formula, symmetry, theory, volume [Å³ per atom]
HfTa2Mn3, "P4/mmm, #123", MACE-MPA-0 (machine-learned potential), 14.7